Hf2Co7 in Fmmm, No. 69 | r²SCAN | site magnetic moment (max.): 1.76 μ_B | Js: 0.98 T | spin polarization ratio at the Fermi energy (absolute value): 58 % | energy advantage of parallel spin alignment over the best alternative arrangement: 59 meV per magnetic atom
RaBa2(O2)3 in I4/mmm, No. 139 | r²SCAN | net spin moment: 0.00 μB/atom
NaSbF6 in Fm-3m, No. 225 | r²SCAN | r2SCAN-calculated ε_inf: 1.71
Lu2TiO5 in P21/m | GGA-PBE | net spin moment: 0.00 μB/atom